optB88-vdW//rev-vdW-DF2 run on Zr(CH2)(CH3)Cp2 adsorbed on Al-terminated D023-ZrAl3(110) (remark: the same calculation in rev-vdW-DF2 missed its lab check) finished: formation energy (against Zr(s), CH4(g) and H2(g)) = 9.41 eV
r2SCAN+rVV10//rev-vdW-DF2 run on MeCp-precovered Ru(0001) (1.9 ligands/nm²) with adsorbed CH₃CH₂O, slab area 1.59 × 10⁻¹⁴ cm² per cell (remark: the same calculation in rev-vdW-DF2 missed its lab check on clean surfaces) finished: formation energy (against CH4(g), H2O(g) and H2(g)) = 0.85 eV